{"formula": "Hf2PtS3Se3", "case": "neutral S monovacancy (V_S) (site 1 of 3) in a sheet, 27-atom cell", "xc": "DFT-HSE06", "separation of the outermost nuclei along the surface normal [Å]": 3.362, "average outward displacement of the defect's nearest neighbors [Å]": 0.139, "greatest distance moved by any host atom [Å]": 0.272}